Calculated properties

compound  symmetry  theory  result
Y8NiZn2  C2/m  r²SCAN  rigidity modulus 21.0 GPa; elastic modulus (E) 55.5 GPa; Poisson ratio (ν) 0.32; ρ_calc 5.11 g/cm3; bulk modulus (K) 51.2 GPa; universal anisotropy 2.5
Cu3SnO4  I-42m  r²SCAN+U  L* (CIELAB colour) 41; a* coordinate in CIELAB color space 0.00; CIELAB b* (+ yellow, − blue) 1; chroma C* 1
Cs3TiBr7  P4/mbm  r²SCAN+rVV10  calculated energy band gap 1.70 eV
NaPdHg  Imma  r²SCAN  unscreened Drude plasma energy 5.11 eV; lowest principal unscreened plasma frequency 4.65 eV; ħω of the lowest plasmon 7.02 eV; plasmonic quality factor −ε1/ε2 at 633 nm 0.63; absorptance averaged over the solar spectrum in the opaque limit 36 %; luminous transmittance of a 10 nm thick film 35 %
K2Hg3Ge2Se8  Aea2  r²SCAN+rVV10  m*_DOS (electrons) 0.31 m₀; conduction-band effective DOS at 300 K 4.4e+18 per cm³; energy separation between the two lowest conduction bands 0.56 eV; effective mass of a hole (m*h) 0.77 m₀; DOS effective mass m*_DOS (holes) 0.73 m₀; valence-band effective DOS at 300 K 1.6e+19 per cm³
ZrPTe  P4/nmm  r²SCAN+rVV10  DOS at EF 0.23 per eV per atom
Co13Zn3  Amm2  r²SCAN  magnetisation μ0M 1.56 T; spin polarization at the Fermi level -64 %
Na3B5O8S  P21/c  HSE  calculated energy band gap 5.21 eV
Fr5NbO4F2  Amm2  r²SCAN+rVV10 shifted to the HSE06 gap  RI at 589 nm (along a) 1.75; real part of the refractive index for E ∥ b at 589 nm 1.76; c-axis refractive index at 589 nm 1.75
KAgPuS3  Cmcm  r²SCAN+rVV10 shifted to the HSE06 gap  calculated onset–gap separation (E_onset − E_gap) 0.27 eV; direct absorption edge (α = 10 μm⁻¹) 1.81 eV; ideal solar cell efficiency for a 0.5 μm thick absorber with direct absorption only 23.9 %
CaNi5  Imma  r²SCAN  mean Bader basin volume V_Bader of Ca 12.2 Å3; mean Bader basin volume V_Bader of Ni 13.6 Å3
Hf2PdAl2  P4/mbm  r²SCAN  interband part of Im ε(ω) at a photon energy of 0.5 eV 38; interband part of Im ε(ω) at a photon energy of 0.75 eV 25; interband part of Im ε(ω) at a photon energy of 1 eV 23; interband part of Im ε(ω) at a photon energy of 1.25 eV 22; interband part of Im ε(ω) at a photon energy of 1.5 eV 26; interband part of Im ε(ω) at a photon energy of 2 eV 24
KHgICl2  P21/m  r²SCAN+rVV10  formation energy relative to the convex hull 58 meV/atom; atomization energy per atom 2.38 eV atom⁻¹; ρ_calc 4.24 g/cm3; formation energy with SOC -1.225 eV atom⁻¹
Ti2VPt9  P4/mmm  r²SCAN  V-site μ_spin magnitude (incl. SOC) 1.79 μ_B; total spin moment M_spin with spin–orbit coupling (SOC) 1.75 μB per formula unit
LiHgUCl6  P312  r²SCAN+rVV10 shifted to the HSE06 gap  refractive index at 589 nm (E ⊥ c) 1.59; c-axis refractive index at 589 nm 0.96
LaCu2Zn  R-3m  r²SCAN  interband part of Im ε(ω) at a photon energy of 0.5 eV 61; interband part of Im ε(ω) at a photon energy of 0.75 eV 41; interband part of Im ε(ω) at a photon energy of 1 eV 34; interband part of Im ε(ω) at a photon energy of 1.25 eV 25; interband part of Im ε(ω) at a photon energy of 1.5 eV 21; interband part of Im ε(ω) at a photon energy of 2 eV 11
Mn2Ir9Zn  P4/mmm  r²SCAN  ωp 3.80 eV; vF,rms 2.72 ×10⁵ m/s; product of resistivity and mean free path 10.6 ×10⁻¹⁶ Ω m²; minimum plasma frequency 3.75 eV; largest principal plasma frequency 3.82 eV; product of bulk resistivity and mean free path (ρ0λ) along the optimal axis 10.5 ×10⁻¹⁶ Ω m²
Ti2Zn2Sn  Cmmm  r²SCAN  DOS at EF 0.40 per eV per atom
PrSmBr5  P21/m  r²SCAN+rVV10  b-axis hole effective mass 3.7 m₀; [101] hole mass 14 m₀
CuZn  C2/m  r²SCAN  ρλ product along the least favorable axis 8.14 ×10⁻¹⁶ Ω m²
InCrO3  R-3  r²SCAN+U  CBM effective mass 0.37 m₀
Na2Mn3O7  P-1  r²SCAN+U  hole effective mass at 2° from the c axis 8.0 m₀; hole mass 27° off the (010) normal 17 m₀
Nb2Se3  P3m1  r²SCAN+rVV10  Nb-4d N(EF) per eV per Nb atom 0.94; Se-4p N(EF) per eV per Se atom 0.12
ScZn5  P6/mmm  r²SCAN  C_abs/V of a small sphere in water (400–700 nm) 12 μm²/μm³; C_abs/V of a small sphere in water (700–1350 nm) 6.2 μm²/μm³
Ca2Au6Ga  P-3m1  r²SCAN  unscreened Drude plasma energy 5.41 eV; lowest principal unscreened plasma frequency 4.55 eV; ħω of the lowest plasmon 10.84 eV; plasmonic quality factor −ε1/ε2 at 633 nm 1.2; absorptance averaged over the solar spectrum in the opaque limit 27 %; luminous transmittance of a 10 nm thick film 31 %
Nb3Au2N  P4132  r²SCAN  closest Nb–N contact distance 2.22 Å; shortest Au–Au bond length 2.66 Å
ordered OsAs1.5P0.5  Pm  r²SCAN shifted to the HSE06 gap  calculated onset–gap separation (E_onset − E_gap) 0.40 eV; direct absorption edge (α = 10 μm⁻¹) 1.96 eV; direct-transition absorption coefficient α(589 nm) 14 per μm; ideal solar cell efficiency for a 0.5 μm thick absorber with direct absorption only 20.6 %
Ta5GaGe2  I4/mcm  r²SCAN  N(EF) with SOC 0.49 per eV per atom
Na2TiV2Se6  P-1  r²SCAN  magnetic moment per atom 0.36 μB per atom
CaFe2Ti2(PO4)6  R3  r²SCAN+U  B0 60 GPa
KCmW2O8  C2/c  r²SCAN  mean atomic volume 13.7 Å³/atom
inverse spinel nickel cobaltite  Imma  HSE  calculated Eg^dir 3.37 eV